DFT results

Formula & Symmetry & Method & Remark & Static dielectric constant \\
\hline
Zn$_{4}$TeS$_{2}$Se & No. 6 & DFT (PBEsol) & doubtful & 11 \\
HfSn2GeO8 & P2/m & DFT (PBEsol) & - & 15 \\
chalcopyrite silver aluminum telluride & - & DFT (PBE) & doubtful & 11 \\
YSc$_{2}$InN$_{4}$ & No. 10 & DFT (PBEsol) & doubtful & 53 \\
antifluorite lithium selenide & - & DFT (PBEsol) & - & 8 \\
Zn5CdS6 & P31m & DFT (PBE) & - & 9 \\
Zn4Si3GeN8 & P1 & DFT (PBE) & - & 10 \\
Ba$_{2}$ZrTiO$_{6}$ & No. 225 & DFT (PBE) & - & 266 \\
Y$_{2}$Al$_{3}$In$_{3}$N$_{8}$ & No. 35 & DFT (PBE) & - & 12 \\
Ga2Al3As5 & Imm2 & DFT (PBEsol) & doubtful & 13 \\
Al$_{3}$GaN$_{4}$ & No. 215 & DFT (PBE) & - & 9 \\
BaScAlB$_{2}$O$_{7}$ & No. 146 & DFT (PBE) & - & 7 \\
NaSbN$_{2}$ & No. 122 & DFT (PBEsol) & doubtful & 11 \\
cadmium cyanamide (CdCN$_{2}$) & No. 12 & DFT (PBEsol) & - & 12 \\
HfZrCl$_{8}$ & No. 3 & PBE+D3(BJ) & - & 6 \\
bismuth pentafluoride (BiF$_{5}$) & No. 87 & PBE+D3(BJ) & - & 7 \\
Ba3NBi & P63/mmc & DFT (PBE) & doubtful & 42 \\
Mg$_{3}$ZnS$_{4}$ & No. 215 & DFT (PBE) & - & 7 \\
BaSrZrTiO$_{6}$ & No. 216 & DFT (PBEsol) & doubtful: two programs disagree under PBEsol & 164 \\
scandium aluminate (ScAlO$_{3}$) & No. 148 & DFT (PBE) & - & 16 \\
CdMg$_{3}$O$_{4}$ & No. 38 & DFT (PBEsol) & - & 7 \\
InGa$_{3}$B$_{2}$P$_{6}$ & No. 5 & r2SCAN meta-GGA & doubtful & 12 \\
K$_{2}$MgZnF$_{6}$ & No. 225 & DFT (PBEsol) & - & 8 \\
ScIn$_{2}$Al$_{2}$GaN$_{6}$ & No. 8 & DFT (PBE) & - & 12 \\
InGa$_{2}$Al$_{3}$AsP$_{5}$ & No. 8 & DFT (PBEsol) & - & 12 \\
Al$_{3}$InN$_{4}$ & No. 47 & DFT (PBEsol) & - & 54 \\
TiSiC$_{2}$ & No. 186 & DFT (PBEsol) & doubtful & 24 \\
SnPtS$_{4}$ & No. 10 & PBE+D3(BJ) & doubtful & 17 \\
Li$_{3}$PSeS$_{3}$ & No. 8 & r2SCAN meta-GGA & - & 7 \\
Zn$_{2}$CdHgS$_{4}$ & No. 111 & DFT (PBE) & doubtful & 13 \\
yttrium tantalate (YTaO$_{4}$) & No. 14 & DFT (PBE) & - & 34 \\
Mg$_{2}$SnSiO$_{6}$ & No. 146 & DFT (PBE) & - & 11 \\